First-principles data

[ωB97M(2) with measured sublimation enthalpies] the reaction RuO4(g) + 4/5 Si2H6(g) → Ru(s) + 8/5 SiO(g) + 12/5 H2O(g) (remark: the same calculation in ωB97M-V missed its lab check): reaction enthalpy at 298 K = -5.51 eV
[r2SCAN meta-GGA] amorphous In-Ga-Zn oxide (In:Ga:Zn = 2:3:1), O atom (of a hydroxyl; neighbours Ga at 1.91 Å (which has 4 O), Ga at 1.98 Å (5 O), In at 2.50 Å (6 O); H at 0.983 Å; 0.98 Å from the defect) at interstitial H (charge +1; as a hydroxyl; nearest metals Ga at 2.4 Å, Ga at 2.5 Å, Ga at 2.8 Å, Ga at 2.8 Å and In at 3.2 Å) (remark: not checked against measurements; a learned potential made the glass; without the cell's charged background, about 0.2 eV higher per unit of positive charge; with the core hole its sign may differ): ΔE_B(O 1s, initial state) with respect to the pristine-film O average = 1.30 eV, initial-state contribution to the O 1s binding energy shift, referenced to the same atom with no defect present = 1.61 eV
[r2SCAN meta-GGA] amorphous In-Ga-Zn-O (In:Ga:Zn = 1:3:2), O atom (neighbours Ga at 1.88 Å (which has 3 O), Ga at 2.01 Å (4 O), Zn at 2.07 Å (5 O), In at 2.30 Å (5 O); 2.92 Å from the defect) at an O vacancy (charge +1; the missing O was bonded to 2 Ga and 1 Zn; nearest metals Ga at 1.7 Å, Ga at 1.8 Å, Zn at 2.0 Å, Ga at 2.7 Å and Zn at 3.4 Å) (remark: not checked against measurements; a learned potential made the glass; this form is never the stable one in HSE06): oxygen-17 isotropic hyperfine coupling (HFC) = -47.7 MHz, ¹⁷O hyperfine principal value (smallest in magnitude) = -36.1 MHz, oxygen-17 principal hyperfine parameter A of intermediate magnitude = -36.2 MHz, ¹⁷O hyperfine principal value (largest in magnitude) = -70.9 MHz
[r2SCAN meta-GGA] α-quartz SiO2 [P3221], C on O's site next to P on Si's site, charge +1, C1 symmetry, atom: the defect's C, with 1 P and 1 Si as neighbours: P–C–Si bond angle = 146 degrees